Simulation summary

* KYb(C2O4)2·4H2O in C2/c: r2SCAN+rVV10 energy above the convex hull 33 meV per atom, cohesive energy 4.82 eV/atom, crystallographic density Dx 2.78 g/cm^3, heat of formation with spin-orbit effects included -1.486 eV/atom